DFT results

glassy SiO2 of low density, one CH4 molecule, at one cell's bottleneck, in a ring of 8 Si and 8 O atoms, centred 2.62 Å from the nearest atom of the undisturbed glass, closest contact H to O 2.31 Å, at the transition state by r²SCAN+rVV10 (remark: the glass is a bond-switching model) => 7th highest harmonic vibrational wavenumber of the guest in the rigid glass 1320 cm⁻¹, 8th highest harmonic vibrational wavenumber of the guest in the rigid glass 1320 cm⁻¹, 9th highest harmonic vibrational wavenumber of the guest in the rigid glass 1310 cm⁻¹, 10th highest harmonic vibrational wavenumber of the guest in the rigid glass 300 cm⁻¹, 11th highest harmonic vibrational wavenumber of the guest in the rigid glass 250 cm⁻¹, 12th highest harmonic vibrational wavenumber of the guest in the rigid glass 230 cm⁻¹
Si27C18O45H54 model of porous organosilicate glass (SiCOH) with two methyls for every three silicon atoms, one H2O molecule, at one cell's bottleneck, centred 2.9 Å from the nearest atom of the undisturbed glass, closest contact H to O 2.08 Å, at the transition state by r²SCAN+rVV10 (remark: the glass is a bond-switching model; a lower path may be missing) => harmonic vibrational frequency of the guest's highest mode with the glass atoms frozen 3850 cm⁻¹, 2nd highest harmonic frequency from the guest-only partial Hessian 3750 cm⁻¹, ω_harm of the guest (3rd highest mode, fixed host) 1630 cm⁻¹, 4th highest harmonic vibrational wavenumber of the guest in the rigid glass 420 cm⁻¹, 5th highest harmonic vibrational wavenumber of the guest in the rigid glass 210 cm⁻¹, 6th highest harmonic vibrational wavenumber of the guest in the rigid glass 150 cm⁻¹